When Al substitution for Si at the (011) TB of C54 TiSi₂ (on the Si site 2.0 Å from the boundary plane, 1 solute atom per 1.13 nm², a < b < c setting) is calculated with r²SCAN (remark: not checked against measurements), the solute segregation energy, referenced to a substitutional site in bulk TiSi₂ (negative values favour segregation) is 0.01 eV.